Computed values

With r²SCAN+rVV10, we obtain for Cmcm Zr3AlN(010) on Pm-3m Cu3Au(110) a work of separation of 3.84 J/m², a shortest film–substrate distance of 2.56 Å and a work function of Zr₃AlN minus that of Cu₃Au of -0.765 eV.
With r²SCAN+rVV10, we obtain for trigonal Rb₂PtC₂(101̄0)/cubic LiCl(100) a work of separation of 0.165 J/m², a shortest film–substrate distance of 3.28 Å and an interface dipole potential of -0.486 eV.
Calculations on Os(0001)/fluorite-structured CaF₂(111) with r²SCAN+rVV10 (remark: this method failed a lab check: a work of adhesion's change between two substrates) yield a work of separation of 0.570 J/m², a work of adhesion (capped at twice the metal surface energy) of 0.567 J/m² and a wetting angle θ of 148 deg.
With r²SCAN+rVV10, we obtain for C2/m Al2O3(100) on I41/a BaMoO4(001) a work of separation of 0.860 J/m², a shortest film–substrate distance of 2.02 Å and an interface dipole potential of 0.778 eV.
Calculations on Ag(001) on Ti2N(110) (anti-rutile structure) with r²SCAN+rVV10 yield a work of separation of 2.54 J/m², a work of adhesion (capped at twice the metal surface energy) of 2.54 J/m², a wetting angle θ of 16.6 deg and an interfacial distance of 1.70 Å.
With r²SCAN+rVV10, we obtain for Pnma Co2Si(001) on Pna21 ZnCl2(110) (remark: this method failed a lab check: work of separation) a work of separation of 0.800 J/m².
Calculations on tetragonal Sn(100)/monoclinic Pt₅Se₄(001) with r²SCAN+rVV10 yield a work of separation of 1.19 J/m², a shortest film–substrate distance of 2.75 Å and a work function of Sn minus that of Pt₅Se₄ of -1.38 eV.
With r²SCAN+rVV10, we obtain for fcc Ag(100)/defect chalcopyrite ZnAl₂Te₄(100) (remark: this method failed a lab check: work of separation) a work of separation of 0.603 J/m².
Calculations on tetragonal Ta₂Si(211)/cubic FeSi(100) with r²SCAN+rVV10 (remark: this method failed a lab check: work of separation) yield a work of separation of 4.63 J/m².
Calculations on δ-Ni₂Si(100)/bcc W(111), coincidence cell 4 with r²SCAN+rVV10 yield a work of separation of 5.49 J/m², a shortest film–substrate distance of 2.39 Å and a work function of Ni₂Si minus that of W of 0.345 eV.
Calculations on Pmc21 AlInN2(010) [wurtzite (10-10)] on Fd-3m Si(100), fit 2 with r²SCAN+rVV10 yield a work of separation of 2.26 J/m², a shortest film–substrate distance of 1.78 Å and an interface dipole potential of -0.692 eV.
With r²SCAN+rVV10, we obtain for cubic BaS(100)/tetragonal ZnF₂(100), coincidence cell 3 a work of separation of 0.887 J/m², a shortest film–substrate distance of 2.42 Å and an interface dipole potential of -2.77 eV.
Calculations on orthorhombic Sr₂Ta₂O₇(010)/tetragonal BaSrTi₂O₆(100) [perovskite (110)] with r²SCAN+rVV10 yield a work of separation of 0.949 J/m², a shortest film–substrate distance of 2.40 Å and an interface dipole potential of -0.848 eV.
Calculations on tetragonal Ni₃P(110)/SiC(110) [F4̄3m] with r²SCAN+rVV10 (remark: this method failed a lab check: work of separation) yield a work of separation of 2.63 J/m².
Calculations on tetragonal AgAlS₂(101)/orthorhombic CaNb₂O₄(100) with r²SCAN+rVV10 yield a work of separation of 1.03 J/m², a shortest film–substrate distance of 2.50 Å and an interface dipole potential of 0.895 eV.
With r²SCAN+rVV10, we obtain for orthorhombic Ca₂SnO₄(010)/cubic CaO(100) a work of separation of 1.83 J/m², a shortest film–substrate distance of 2.12 Å and an interface dipole potential of 2.47 eV.